DFT results

RuIrZnSn (F-43m) by DFT (r2SCAN) → Ru 4d projected DOS at the Fermi level (states/eV per Ru atom) 0.50, Ir 5d projected DOS at the Fermi level (states/eV per Ir atom) 0.24, Zn 3d projected DOS at the Fermi level (states/eV per Zn atom) 0.014, Sn 5s projected DOS at the Fermi level (states/eV per Sn atom) 0.014, Sn 5p projected DOS at the Fermi level (states/eV per Sn atom) 0.12
Sr3NF3 (No. 221) by DFT (r2SCAN) → ΔH_f -2.9 eV per atom
Au4In (No. 12) by DFT (r2SCAN) → plasma energy 8.24 eV, rms Fermi velocity ⟨v_F²⟩^(1/2) 12.9 ×10⁵ m/s, interconnect figure of merit ρλ 9.66 ×10⁻¹⁶ Ω m², plasma frequency along the direction where it is lowest 8.19 eV, largest principal plasma frequency 8.29 eV, resistivity–mean free path product along the best axis 9.59 ×10⁻¹⁶ Ω m²
Sc2MgSn3 (No. 15) by DFT (r2SCAN) → electronic density of states at the Fermi level N(E_F) 0.44 per eV per atom
C4H6N8O4 (No. 43) by r2SCAN+rVV10 → n(N 2p) per atom summed over filled states 3.2, centre of gravity of the occupied N 2p states with respect to the top of the valence band -4.79 eV
Ca2Pd5Pt5 (Pmmm) by DFT (r2SCAN) → L* value 84, color coordinate a* 1, colour coordinate b* 2, chroma (C*_ab) 3
ZrNi2Cu (No. 59) by DFT (r2SCAN) → ΔH_f -0.3 eV per atom
Rb2CoF6 (No. 225) by r2SCAN+U → net magnetic moment μ 0.1 μB per atom
HfZr2Pd9 (No. 123) by DFT (r2SCAN) → incompressibility 190 GPa
LaP6N12H4 (No. 39) by DFT (r2SCAN) → cell volume per atom 11 Å^3/atom
MgVP2O7 (No. 2) by r2SCAN+U → nearest-neighbour P–O distance 1.50 Å, nearest-neighbour V–O distance 2.04 Å, nearest-neighbour Mg–O distance 2.07 Å
CuSO4 (No. 112) by DFT (r2SCAN) → effective hole mass parallel to the ab plane 4.7 m0, c-axis hole mass m_h,c 4.8 m0
Ca2Ni4Ge3Sb (P-4m2) by DFT (r2SCAN) → density of states at the Fermi level with spin-orbit coupling 0.50 per eV per atom
Cs5P2I2 (No. 64) by r2SCAN+rVV10 → m(P) 0.14 Bohr magnetons
NiTiO3 (No. 1) by r2SCAN+U shifted to the HSE06 gap → static refractive index n(0) 2.26, electronic dielectric constant 5.12, refractive index n (λ = 589 nm) 2.35, long-wavelength refractive-index anisotropy 0.092, double refraction for 589 nm light 0.102, V_d 19
La3AgSn3 (C2/m) by DFT (r2SCAN) → rigidity modulus 33.5 GPa, elastic modulus 84.9 GPa, Poisson ratio 0.27, crystallographic density D_x 7.02 g/cm^3, B 60.3 GPa, elastic anisotropy (universal index) 0.39
Zr10Al3Sb3 (No. 189) by DFT (r2SCAN) → n(Zr 4d) per atom summed over filled states 3.1, zirconium 4d band centre (filled states only, Fermi level at zero) -1.68 eV, n(Al 3p) per atom summed over filled states 2.5, aluminum 3p band centre (filled states only, Fermi level at zero) -1.90 eV, n(Sb 5s) per atom summed over filled states 1.4, antimony 5s band centre (filled states only, Fermi level at zero) -10.41 eV
Sr3Mg3Al8 (No. 71) by DFT (r2SCAN) → maximum ρλ over the transport axes 47.4 ×10⁻¹⁶ Ω m²
SrMgZn2 (No. 62) by DFT (r2SCAN) → average Bader volume per Sr atom 21.4 Å³, average Bader volume per Mg atom 11.0 Å³, average Bader volume per Zn atom 33.3 Å³
Zr2Ag (No. 129) by DFT (r2SCAN) → spectral reflectance R(λ) at 450 nm 56 %, spectral reflectance R(λ) at 550 nm 55 %, spectral reflectance R(λ) at 633 nm 52 %, spectral reflectance R(λ) at 650 nm 53 %
Ta3NbSn (C2/c) by DFT (r2SCAN) → cell volume per atom 19 Å^3/atom
Y3Rh9B2As (No. 164) by DFT (r2SCAN) → average Y Bader charge 1.80 e, average Rh Bader charge -0.60 e, average B Bader charge 0.00 e, average As Bader charge -0.05 e
ScZrRh6 (P63/mmc) by DFT (r2SCAN) → L* value 81, color coordinate a* 4, colour coordinate b* 6, chroma (C*_ab) 8
Cr2ZnC (No. 194) by DFT (r2SCAN) → ε_1 at 633 nm 8.6, ε_2 at 633 nm 25
Rb2CuFeCl6 (No. 225) by r2SCAN+U → principal component of the electric field gradient at the rubidium site -0.13 ×10²¹ V/m², Rb quadrupolar asymmetry parameter η_Q 0.00, magnitude of the Rb quadrupole coupling constant 0.419 MHz, max. NQR freq. (Rb) 0.209 MHz, principal component of the electric field gradient at the copper site 1.25 ×10²¹ V/m², Cu quadrupolar asymmetry parameter η_Q 0.00
Ti6Nb5Pd (Immm) by DFT (r2SCAN) → average Ti Bader charge 0.88 e, average Nb Bader charge -0.69 e, average Pd Bader charge -1.84 e
Zr2Au (No. 12) by DFT (r2SCAN) → bare intraband plasma frequency ħω_p 3.19 eV, lowest bare plasma energy over all polarisations 2.95 eV, position of the lowest plasmon resonance 14.35 eV, solar absorptance of an opaque sample 40 %, visible transmittance T_vis at a film thickness of 10 nm 18 %, spectral width of the hyperbolic regime 0.00 eV
Tl3Ce3NpSe8 (R-3m) by r2SCAN+rVV10 → magnitude of the spin contribution to the cerium magnetic moment in the presence of SOC 0.97 Bohr magnetons, magnitude of the spin contribution to the neptunium magnetic moment in the presence of SOC 2.95 Bohr magnetons, total spin moment M_spin with spin–orbit coupling (SOC) 5.85 μB per formula unit
C4H14Cl2N2S2Te (No. 2) by r2SCAN+rVV10 → calculated smallest valence-to-conduction band separation at the same k-point 2.90 eV, calculated E_g (with SOC) 2.87 eV
MnPtGeO6 (No. 163) by r2SCAN + spin-orbit coupling → magnetic polarization J (spin only) 0.40 T
YAu2Sn (No. 225) by DFT (r2SCAN) → density of states at the Fermi level with spin-orbit coupling 0.33 per eV per atom
HfRhPtGa (No. 119) by DFT (r2SCAN) → calculated band gap E_g 0.0 eV